Calculated properties

Compound	Space group	System	Functional	Theoretical bandgap [eV]	observed
HP1-silicon(IV) sulfide	-	-	HSE06+D3	4.32	-
CsAg2Cl2I	#11	-	DSH	4.95	-
Sc2Cu3RhSi4	#21	-	hybrid DFT (HSE06)	0.00	-
A15 V3Au	-	(001) plane strained biaxially by +2.4%	hybrid DFT (HSE06)	0.00	unstrained V3Au (A15, Pm-3n): band gap = 0 eV (a metal, no gap)
LaAu2AgZn2	#164	-	hybrid DFT (HSE06)	0.00	-
B5N4As	I-4	-	hybrid DFT (HSE06)	4.19	-
Ag2ZnSiS4	#7	(010) plane strained biaxially by -1.5%	DFT (PBEsol)	1.73	unstrained Ag2ZnSiS4 (Pc): optical gap = 3.28 eV
AlB4P3As2	#160	-	revPBE0	1.61	-